Crystal; Symmetry; Case; Method; Result
C5Y4; Pbam, #55; -; r2SCAN; "lattice constant a 6.595 Å; lattice constant b 11.97 Å; lattice constant c 3.670 Å"
Ir5Mo2Pt; Amm2, #38; substitutional Nb on the Mo site (Nb_Mo) (site 2 of 2), substitution level 1/8; r2SCAN; "lattice constant a 4.414 Å; lattice constant b 5.533 Å; lattice constant c 9.544 Å; mean distance from the doped site to its 12 nearest neighbours 2.757 Å; change in volume per atom 0.393 %"
As2Co2Ti; P-3m1, #164; -; r2SCAN; "lattice constant a 3.779 Å; lattice constant c 5.868 Å; density 7.223 g/cm³; mean distance to the nearest neighbour 2.337 Å; mean distance from Ti to its 6 nearest neighbours 2.639 Å"
Cl3InK; R3, #146; -; HSE06; "lattice constant a 7.589 Å; lattice constant c 19.66 Å"
IrLiO6Sr3; R-3c, #167; substitutional Ni on the Ir site (Ni_Ir), substitution level 1/4; r2SCAN; "lattice constant a 9.589 Å; lattice constant c 11.10 Å; mean distance from the doped site to its 6 nearest neighbours 1.918 Å; change in volume per atom -1.010 %"
Bi6O8S; R-3, #148; substitutional Ge on the Bi site (Ge_Bi), dopant: Ge, 16.7%; PBEsol; "lattice constant a 6.917 Å; mean distance from the doped site to its 5 nearest neighbours 2.172 Å; change in volume per atom 2.584 %"
F5ScSn; C2/c, #15; -; PBEsol; "lattice constant a 8.933 Å; lattice constant b 7.079 Å; lattice constant c 7.923 Å"
YGaAl6N8; P-42m; Ba substituting for Y, 1 in 4; r2SCAN; "lattice constant a 4.514 Å; lattice constant c 9.036 Å; mean distance from the doped site to its 4 nearest neighbours 2.381 Å; change in volume per atom 1.092 %"